Q: What does LC-ωPBE give for Si8C7Ge (F-43m)?
A: The calculated largest E_g near the Fermi energy is 4.439 eV and the calculated energy separation between the highest filled and lowest empty states is 4.439 eV.

Q: What does DSH give for VS₂N₃Cl₂ (P1̄)?
A: The calculated largest E_g near the Fermi energy is 2.490 eV and the calculated energy separation between the highest filled and lowest empty states is 2.490 eV.

Task: estimate the TASK result for the point defect As_{N} (next to 3 In and 1 Sc) in Sc₂In₃AlN₆ (P31m) (1 in every 18 substituted).
Answer: calculated largest E_g near the Fermi energy 1.860 eV and calculated energy separation between the highest filled and lowest empty states 1.860 eV

Q: What does RS-DDH give for SbBrCl₃ (P1) (remark: doubtful)?
A: The calculated largest E_g near the Fermi energy is 3.381 eV.

Q: What does r2SCAN0 give for the neutral point defect Liᵢ in Li₃SbNi₂O₆ (C2/m) (supercell of 36 atoms) (remark: doubtful)?
A: The calculated largest E_g near the Fermi energy is 1.800 eV.

Q: What does HSE06 give for Sn₃PtS₇Te (R3m)?
A: The calculated largest E_g near the Fermi energy is 1.081 eV and the calculated energy separation between the highest filled and lowest empty states is 1.081 eV.

Task: estimate the r2SCAN result for the point defect Sb_{Te} in stannite-type Cu₂ZnSiTe₄ (1 in every 16 substituted).
Answer: calculated largest E_g near the Fermi energy 0.276 eV and calculated energy separation between the highest filled and lowest empty states 0.000 eV
When undoped Cu2ZnSiTe4 (tetragonal, I-42m) is measured, the band gap is 1.47 eV.

Q: What does r2SCAN give for the point defect Bi_{Ca} in Na₃Ca₃AlSb₄ (P6₃mc) (1 in every 12 substituted)?
A: The calculated largest E_g near the Fermi energy is 0.423 eV and the calculated energy separation between the highest filled and lowest empty states is 0.000 eV.

Task: estimate the HSE06 result for the point defect Ir_{Sn} in pyrite-type tin(IV) oxide (1 in every 8 substituted) (remark: doubtful).
Answer: calculated largest E_g near the Fermi energy 1.457 eV
Measurements on undoped SnO2 (rutile, P42/mnm) find a band gap of 3.5 eV.

Q: What does DD-r2SCANH give for SrZrGeO₅ (C2/c)?
A: The calculated largest E_g near the Fermi energy is 6.890 eV and the calculated energy separation between the highest filled and lowest empty states is 6.890 eV.

Q: What does HSE06 give for the point defect Sr_{Ba} in tetragonal perovskite barium metatitanate (1 in every 8 substituted)?
A: The calculated largest E_g near the Fermi energy is 3.375 eV and the calculated energy separation between the highest filled and lowest empty states is 3.375 eV.
Experimentally, undoped BaTiO3 (tetragonal, P4mm) has a band gap of 3.26 eV (298 K).

Q: What does DSH give for a neutral Sc-on-In antisite (site 1 of 2) in YSc3In2N6 (P3m1) (48-atom cell)?
A: The calculated largest E_g near the Fermi energy is 1.800 eV and the calculated energy separation between the highest filled and lowest empty states is 1.800 eV.

Task: estimate the r2SCAN result for the neutral point defect S_{Te} (next to 1 Cd and 3 Zn) in CdZn₃STe₃ (Pmm2) (supercell of 32 atoms).
Answer: calculated largest E_g near the Fermi energy 1.019 eV and calculated energy separation between the highest filled and lowest empty states 1.019 eV

Task: estimate the HSE06 result for Li₂NiO₃ (C2/m).
Answer: calculated largest E_g near the Fermi energy 2.971 eV and calculated energy separation between the highest filled and lowest empty states 2.971 eV

Q: What does HSEsol give for the neutral point defect Se_{Pb} (site 4 of 4) in Pb₇S₄Se₃ (C2/m) (supercell of 42 atoms)?
A: The calculated largest E_g near the Fermi energy is 0.864 eV and the calculated energy separation between the highest filled and lowest empty states is 0.864 eV.

Task: estimate the PBEsol result for a neutral Fe interstitial in ZnFePO5 (P-1) (32-atom cell) (remark: doubtful: the moment doesn't fit the electron count, so bands are partly filled on this k-mesh).
Answer: calculated largest E_g near the Fermi energy 0.449 eV and calculated energy separation between the highest filled and lowest empty states 0.000 eV

Task: estimate the HSE06 result for the point defect W_{Si} in thortveitite-type indium pyrosilicate (25% W substitution).
Answer: calculated largest E_g near the Fermi energy 3.280 eV, calculated energy separation between the highest filled and lowest empty states 0.847 eV, net spin magnetization integrated over the cell 2 μB and maximum site-projected spin moment 0.933 μB

Task: estimate the r2SCAN result for the neutral point defect Asᵢ in CsZnAs (P6̄m2) (supercell of 36 atoms).
Answer: calculated largest E_g near the Fermi energy 0.940 eV and calculated energy separation between the highest filled and lowest empty states 0.000 eV

Q: What does DD-r2SCANH give for Mg₄STe₃ (Pmm2)?
A: The calculated largest E_g near the Fermi energy is 3.360 eV and the calculated energy separation between the highest filled and lowest empty states is 3.360 eV.

Q: What does HSE06 give for the neutral point defect Vac_{In} (site 2 of 4) in In₂AlN₃ (P3m1) (supercell of 36 atoms)?
A: The calculated largest E_g near the Fermi energy is 0.565 eV, the calculated energy separation between the highest filled and lowest empty states is 0.565 eV, the net spin magnetization integrated over the cell is 3 μB and the maximum site-projected spin moment is 0.620 μB.

Q: What does DSH give for As substituting for N (site 1 of 3) in Y2Sc3InN6 (C2) (1 in 18)?
A: The calculated largest E_g near the Fermi energy is 1.510 eV and the calculated energy separation between the highest filled and lowest empty states is 1.510 eV.

Q: What does HSE06 give for Ti substituting for Y in YCuW2O8 (P2/c) (1 in 4)?
A: The calculated largest E_g near the Fermi energy is 2.233 eV, the calculated energy separation between the highest filled and lowest empty states is 2.233 eV, the net spin magnetization integrated over the cell is 1 μB and the maximum site-projected spin moment is 0.770 μB.

Task: estimate the r2SCAN+D3(BJ)-ATM result for the point defect As_{O} (3-fold site) in cotunnite hafnium(IV) oxide (Pnma) (1 in every 16 substituted) (remark: doubtful).
Answer: calculated largest E_g near the Fermi energy 1.082 eV
When undoped HfO2 (phase not stated) is measured, the band gap is 5.6 eV.

Q: What does r2SCAN+D3(BJ) give for the point defect Ta_{V} in H₂VO₃ (C2/c) (12.5% Ta substitution)?
A: The calculated largest E_g near the Fermi energy is 1.401 eV and the calculated energy separation between the highest filled and lowest empty states is 0.000 eV.

Task: estimate the PBEsol result for Zn₆S₅Se (P31m).
Answer: calculated largest E_g near the Fermi energy 1.972 eV and calculated energy separation between the highest filled and lowest empty states 1.972 eV

Task: estimate the HSE06 result for a neutral P-on-Sb antisite (site 1 of 2) in In7P5Sb2 (P1) (28-atom cell).
Answer: calculated largest E_g near the Fermi energy 0.610 eV and calculated energy separation between the highest filled and lowest empty states 0.610 eV

Q: What does r2SCAN give for InGa₆P₇ (R3m)?
A: The calculated largest E_g near the Fermi energy is 1.542 eV and the calculated energy separation between the highest filled and lowest empty states is 1.542 eV.

Q: What does HSE06 give for the point defect Cd_{In} (7-fold site) in In₂SnSe₃ (P2₁/m) (12.5% Cd substitution)?
A: The calculated largest E_g near the Fermi energy is 0.631 eV and the calculated energy separation between the highest filled and lowest empty states is 0.000 eV.

Q: What does HSE06 give for Hg substituting for Al (site 2 of 2) in In5Al2As7 (P1) (1 in 4)?
A: The calculated largest E_g near the Fermi energy is 0.630 eV and the calculated energy separation between the highest filled and lowest empty states is 0.000 eV.

Q: What does HSE06 give for Mg₃Zn₄S₅Se₂ (R3m)?
A: The calculated largest E_g near the Fermi energy is 3.000 eV and the calculated energy separation between the highest filled and lowest empty states is 3.000 eV.

Task: estimate the r2SCAN result for the point defect Au_{Cd} (site 1 of 3) in Cd₃ZnSe₄ (Pm) (1 in every 12 substituted).
Answer: calculated largest E_g near the Fermi energy 0.817 eV and calculated energy separation between the highest filled and lowest empty states 0.000 eV

Task: estimate the HSE06 result for Ag₃TeSe₃Br (R3m).
Answer: calculated largest E_g near the Fermi energy 1.646 eV and calculated energy separation between the highest filled and lowest empty states 1.646 eV